DFT results

the reaction Ru(EtCp)2* → Ru(cyclo[C(CHCH3)CHCHCHCH])(EtCp)* + H* on Al-terminated RuAl(100) precovered with 13.6 H per nm², 1.61 nm² cell
functional: optB88-vdW//rev-vdW-DF2
remark: the same calculation in rev-vdW-DF2 missed its lab check on clean surfaces' barriers
forward barrier E$_a$,fwd, referenced to the adsorbed reactant: 1.02 eV

H abstraction from NH$_3$* to give NH$_2$* and H* on Mo(321) bearing 1.2 PhEt per nm², 1.67 nm² cell, PhEt: ethylbenzene
functional: rev-vdW-DF2
remark: this method missed its lab check on clean surfaces' barriers
forward barrier E$_a$,fwd, referenced to the adsorbed reactant: 0.55 eV
reverse activation barrier from the separately adsorbed products: 2.02 eV

the reaction CH3OH* → CH3* + OH* on Rh(211) precovered with 1.7 (MeCp) per nm², 1.78 nm² cell
functional: r²SCAN+rVV10//rev-vdW-DF2
remark: the same calculation in rev-vdW-DF2 missed its lab check on clean surfaces' barriers; the layer has a lower arrangement that the search missed; a lower path, on which other bonds change too, may exist; the slab's lower magnetic state isn't used
forward barrier E$_a$,fwd, referenced to the adsorbed reactant: 1.64 eV
reverse activation barrier from the separately adsorbed products: 2.78 eV
E$_{TS}$ − E(gas-phase reactant): 0.69 eV

reaction SiH3CH3* → CH3* + SiH3* on Si-terminated PtSi(011) (axes b < a < c) precovered with 17.7 Pt per nm², 1.58 nm² cell
functional: RPBE//rev-vdW-DF2
remark: an adsorbed state may be short-lived; it may split as it lands; only an estimate, as no saddle converged; the reactant is unbound in this method, so this means little
forward barrier E$_a$,fwd, referenced to the adsorbed reactant: 0.94 eV

the reaction Mo(CO)2* → Mo(CO)* + CO* on Mo/Si-terminated tetragonal MoSi2(110)
functional: r²SCAN+rVV10//rev-vdW-DF2
remark: the same calculation in rev-vdW-DF2 missed its lab check
forward barrier E$_a$,fwd, referenced to the adsorbed reactant: 0.77 eV

reaction Cu(P(CH3)3)(acac)* → Cu(P(CH3)3)* + acac* on Al-terminated θ-CuAl2(001) precovered with 21.9 Cu per nm², 1.83 nm² cell, acac: acetylacetonate
functional: r²SCAN+rVV10//rev-vdW-DF2
remark: the same calculation in rev-vdW-DF2 missed its lab check on clean surfaces' barriers; the surface itself rearranges; a bond is so stretched that an adsorbate may be little more than its pieces; the layer rearranges into a lower form than its reference; an adsorbed state may be short-lived; it may split as it lands; the saddle has no imaginary mode on a rigid slab; counts from the reactant's rearranged layer; the layer is metastable
forward barrier E$_a$,fwd, referenced to the adsorbed reactant: 0.35 eV

AlBrI$_2$(ads) → AlI$_2$(ads) + Br(ads) on Al-terminated D023-ZrAl$_3$(110)
functional: r²SCAN+rVV10//rev-vdW-DF2
remark: the same calculation in rev-vdW-DF2 missed its lab check
forward barrier E$_a$,fwd, referenced to the adsorbed reactant: 0.04 eV
E$_{TS}$ − E(gas-phase reactant): -2.62 eV

reaction Ru(MeCp)2* → Ru(MeCp)* + (MeCp)* on Ru(0001) precovered with 7.5 CO per nm², 1.59 nm² cell
functional: r²SCAN+rVV10//rev-vdW-DF2
remark: the same calculation in rev-vdW-DF2 missed its lab check on clean surfaces' barriers
forward barrier E$_a$,fwd, referenced to the adsorbed reactant: 1.41 eV

CH$_2$CCHC(a) → CH$_2$CCC(a) + H(a) on CoSi$_2$(110)-Co/Si
functional: rev-vdW-DF2
remark: this method missed its lab check
forward barrier E$_a$,fwd, referenced to the adsorbed reactant: 1.02 eV

Hf(NH$_3$)Cl$_3$(a) → Hf(NH$_2$)Cl$_3$(a) + H(a) on HfN(100)-Hf/N
functional: rev-vdW-DF2
remark: this method missed its lab check; the barrier may be too low, as DFT didn't follow the whole path
forward barrier E$_a$,fwd, referenced to the adsorbed reactant: 0.25 eV

HCOOH(ads) → HCOO(ads) + H(ads) on acetylacetonate-covered Ir(211) (1.6 ligands/nm²), 1.82 nm² cell, acac: acetylacetonate
functional: r²SCAN+rVV10//rev-vdW-DF2
remark: the same calculation in rev-vdW-DF2 missed its lab check on clean surfaces' barriers; the layer rearranges into a lower form than its reference; the layer has a lower arrangement that the search missed; counts from the reactant's rearranged layer; the top may be too high, as its layer is in a higher form than the reactant's; the search may have missed a lower arrangement of the layer
forward barrier E$_a$,fwd, referenced to the adsorbed reactant: 0.35 eV
reverse activation barrier from the separately adsorbed products: 1.77 eV

N(CH3)2 group transfer from adsorbed Al(N(CH3)2)Cl2 to the Al-terminated NiAl(100) surface leaving adsorbed AlCl2
functional: RPBE//rev-vdW-DF2
forward barrier E$_a$,fwd, referenced to the adsorbed reactant: 0.78 eV
E$_{TS}$ − E(gas-phase reactant): -1.08 eV